DFT results

Formula & Symmetry & Functional & Average volume per atom [Å³ per atom] \\
\hline
CuCo2F9 & C2 & r2SCAN+U & 13.5 \\
MnYBa$_{3}$S$_{6}$ & No. 167 & r2SCAN+rVV10 & 25.5 \\